Simulation summary

Within RPBE, the Si vacancy on Pd/Si-terminated Fe2P-type Pd2Si(11-21) (top atoms shifted to the lowest form found in the cut's own cell) (remark: the same calculation in r2SCAN missed its lab check on pure metals' adatoms; may depend on the cell's size; may not be converged with the cell's size; the crystal distorts easily, so it may depend on the cell) is found to have a migration barrier (across [11-2]) of 1.75 eV and an activation energy of diffusion, formation plus migration (across [11-2], stoichiometric crystal at 300 °C) of 2.45 eV.